La2Ni3Al5 [Ibam] by r²SCAN -> energy of formation -0.5 eV/atom
hexagonal RbMnBr3 (rubidium manganese bromide) [#185] by r²SCAN+U+rVV10 -> energy of formation -1.6 eV/atom